First-principles data

Task: estimate the ωB97M-V without VV10//ωB97X-D3(BJ) result for gaseous MoCl5(hmds) (name: (bis(trimethylsilyl)amido)pentachloromolybdenum) (remark: not checked against measurements).
Answer: electronic contribution to the mean static polarizability 37.9 Å3